First-principles data

1. BI2 + H⁺ dissociation channel of the isolated, rearranged BHI2⁺ ion: ωB97M-V//ωB97X-D3(BJ) (remark: not checked against measurements) dissociation energy at 0 K 8.39 eV
2. gas-phase dissociation TaF5(OMe2)⁺ (in loosely held pieces) → TaF4(OMe2)⁺ + F: ωB97M-V//ωB97X-D3(BJ) (remark: not checked against measurements) dissociation energy at 0 K 2.02 eV
3. gas-phase dissociation ReO3(OMe)⁺ → ReO2(OMe)⁺ + O: ωB97M-V//ωB97X-D3(BJ) (remark: not checked against measurements) dissociation energy at 0 K 3.58 eV
4. gas-phase dissociation InMe2(nBu)⁻ → InMe(nBu) + CH3⁻: ωB97M-V//ωB97X-D3(BJ) (remark: not checked against measurements) dissociation energy at 0 K 2.95 eV
5. gas-phase dissociation NiCl2(NHMe2)⁺ (in loosely held pieces) → NiCl(NHMe2)⁺ + Cl: ωB97M-V//ωB97X-D3(BJ) (remark: not checked against measurements; a ground state's spin is unsure) dissociation energy at 0 K 1.62 eV
6. gas-phase dissociation In(vinyl)⁺ → In + C2H3⁺: ωB97M-V//ωB97X-D3(BJ) (remark: not checked against measurements) dissociation energy at 0 K 3.52 eV
7. gas-phase dissociation GeMe2F2⁻ → GeMe2F + F⁻: ωB97M-V//ωB97X-D3(BJ) (remark: not checked against measurements; the ion is at best metastable; a dipole-bound anion wouldn't show in this basis) dissociation energy at 0 K 2.15 eV
8. dissociation of SiF3Cl⁻ into SiF3 and Cl⁻ in the gas phase: ωB97M-V//ωB97X-D3(BJ) (remark: not checked against measurements) dissociation energy at 0 K 1.61 eV
9. gas-phase dissociation InCl2(SMe)⁻ → InCl2⁻ + SMe: ωB97M-V//ωB97X-D3(BJ) (remark: not checked against measurements) dissociation energy at 0 K 1.47 eV
10. dissociation of MoOF⁻ into MoO and F⁻ in the gas phase: ωB97M-V//ωB97X-D3(BJ) (remark: not checked against measurements) dissociation energy at 0 K 4.06 eV
11. breakup of the free negative ion ZnHCl⁻ into ZnCl⁻ and H fragments: ωB97M-V//ωB97X-D3(BJ) (remark: not checked against measurements) dissociation energy at 0 K 1.52 eV
12. C2H5⁻ + I dissociation channel of gas-phase C2H5I⁻ (a loose complex of fragments), parent molecule: iodoethane: ωB97M-V//ωB97X-D3(BJ) (remark: not checked against measurements) dissociation energy at 0 K 3.33 eV
13. the gas-phase dissociation TaO2H⁺ (rearranged) → TaO2 + H⁺: ωB97M-V//ωB97X-D3(BJ) (remark: not checked against measurements) dissociation energy at 0 K 8.67 eV
14. NH3 neutral loss (TiCl3(NH3)⁻ → TiCl3⁻, gas phase): ωB97M-V//ωB97X-D3(BJ) (remark: not checked against measurements) dissociation energy at 0 K 0.67 eV
15. gas-phase dissociation SiCl2(PMe3)⁺ → SiCl2 + PMe3⁺: ωB97M-V//ωB97X-D3(BJ) (remark: not checked against measurements) dissociation energy at 0 K 1.66 eV
16. gas-phase fragmentation of GaH2I⁺ to H⁺ and neutral GaHI: ωB97M-V//ωB97X-D3(BJ) (remark: not checked against measurements) dissociation energy at 0 K 7.49 eV
17. reaction TeCl4⁺(g) → TeCl3⁺(g) + Cl(g): ωB97M-V//ωB97X-D3(BJ) (remark: not checked against measurements) dissociation energy at 0 K 0.26 eV
18. gas-phase dissociation RhMe⁺ → Rh + CH3⁺: ωB97M-V//ωB97X-D3(BJ) (remark: not checked against measurements; a ground state's spin is unsure; an atom's spin-orbit lowering may be too small) dissociation energy at 0 K 4.50 eV
19. gas-phase dissociation TaEtCl⁻ → TaCl + C2H5⁻: ωB97M-V//ωB97X-D3(BJ) (remark: not checked against measurements; a ground state's spin is unsure) dissociation energy at 0 K 4.18 eV
20. splitting of the free PtBr⁺ molecular ion into a singly charged platinum cation and a neutral bromine atom: ωB97M-V//ωB97X-D3(BJ) (remark: not checked against measurements; includes a large, rough spin-orbit shift) dissociation energy at 0 K 2.22 eV
21. dissociation of SbCl4⁻ into SbCl3 and Cl⁻ in the gas phase: ωB97M-V//ωB97X-D3(BJ) (remark: not checked against measurements) dissociation energy at 0 K 1.77 eV
22. the gas-phase dissociation GeHMeCl⁻ → GeHCl⁻ + CH3: ωB97M-V//ωB97X-D3(BJ) (remark: not checked against measurements) dissociation energy at 0 K 2.62 eV
23. the gas-phase dissociation GeH⁻ → Ge⁻ + H: ωB97M-V//ωB97X-D3(BJ) (remark: not checked against measurements) dissociation energy at 0 K 2.71 eV
24. gas-phase dissociation LuMe2⁻ → LuMe + CH3⁻: ωB97M-V//ωB97X-D3(BJ) (remark: not checked against measurements) dissociation energy at 0 K 2.97 eV